Calculations on orthorhombic NiCoTi2Si2 (No. 26) with HSE06 hybrid DFT (remark: doubtful: it includes the strain energy of another functional's geometry) yield a formation energy per atom of -0.76 eV atom⁻¹.